CuSnO2 (P4mm); r2SCAN; ⟨v_F⟩ 4.716 10⁵ m/s
L11 NiCu; LDA (VWN); ⟨v_F⟩ 3.576 10⁵ m/s